LiH2AsOF6 (space group Imma), neutral Li vacancy, 44-atom cell, from the pure elements by SevenNet-0 (machine-learned potential) -> formation energy 5.36 eV
Pd2CsF5 (space group #12), He(i)[0], 32-atom cell, from the pure elements by N12 (remark: doubtful: it includes the strain energy of another functional's geometry) -> formation energy 0.23 eV